Computed values

* WSi$_2$O$_6$ (C2/c): Boltzmann equation in r2SCAN+U wave-like tunneling fraction of the lattice thermal conductivity at room temperature from the Boltzmann transport equation with r2SCAN+U 6.83 %, mean phonon Γ/ω at room temperature (r2SCAN+U BTE) 1.79 %
* Cs$_2$SrVO$_4$ (P2$_1$/m): r2SCAN+U bulk modulus B$_0$ 41 GPa
* K$_3$InP$_2$ (Ibam), bands: hse06, direction: fastest, kelvin: 300, field: 100, length: 50: ensemble Monte Carlo (on r2SCAN's valleys corrected by HSE06) electron peak velocity v$_{peak}$ 1.25 10⁷ cm/s, field required for 90% of maximum electron velocity 51 kV/cm, field E$_p$ at the maximum of the electron velocity-field characteristic 65 kV/cm, electron drift velocity reduction from E$_{peak}$ to 2E_peak 37 %, v$_{drift}$ (electrons, F = 100 kV/cm) 0.97 10⁷ cm/s, electron ⟨E⟩ at 100 kV/cm 0.531 eV
* ZnSnO2 (Pbca): r2SCAN with independent particles and HSE06's gap V$_d$ 11.0, polarization anisotropy of the absorption onset 0.61 eV, independent-particle electronic dielectric constant 4.56, theoretical maximum solar cell efficiency for a film 500 nm thick 2.8 %, linear absorption coefficient at a wavelength of 589 nm 0.00 per μm
* LiHg$_2$InS$_4$ (I$\bar{4}$2m): hybrid DFT (HSE06) mean atomic volume 24.3 Å3/atom
* Pt$_2$TiO$_6$ (Pbcn): r2SCAN+U Γ$_{4ph}$/Γ$_{total}$ of heat-carrying phonons at room temperature (r2SCAN+U, BTE) 2.7 %, lattice heat conductivity per unit linear thermal expansivity λ$_{lat}$/α (r2SCAN+U, 300 K) 4.84 MW/m
* GaZr$_2$NbO$_8$ (I$\bar{4}$2m): r2SCAN, for one domain at 0 K magnitude of the longitudinal piezoelectric coefficient d$_{33}$ along c 0.0 pC/N
* AuTa$_3$O$_8$ (P$\bar{1}$): DFT (r2SCAN) ρ$_{calc}$ 8.50 g/cm3, cohesive energy E$_c$ 6.83 eV per atom
* ZrNb$_3$Ge$_2$ (I4mm): DFT-PBEsol bulk modulus B$_0$ 169 GPa
* NaNi$_4$O$_5$ (R$\bar{3}$m): DFT (r2SCAN) mean atomic volume 9.3 Å3/atom
* PaSn$_4$ (P4/mmm): DFT (r2SCAN) largest local moment 0.58 μB, net magnetization 0.00 T, absolute spin polarisation at the Fermi level 0.00 %
* LiCuO$_2$ (I4$_1$/amd): hybrid DFT (HSE06) net magnetization 0.00 μ_B/atom
* CsKCl (R3m), spin-orbit: if heavy: DFT (r2SCAN) line resistivity at 8 nm linewidth and 300 K (square cross-section, r2SCAN with any spin-orbit coupling correction) 37.5 micro-ohm cm
* Mg11N (P-3m1): DFT (r2SCAN) room-temperature resistivity 11.8 micro-ohm cm
* ScSbS$_3$ (001) (Pnma): DFT (r2SCAN) E$_{surf}$ 0.45 J/m^2
* PtSi$_2$ (Pnnm): DFT (r2SCAN) net magnetization 0.00 μ_B/atom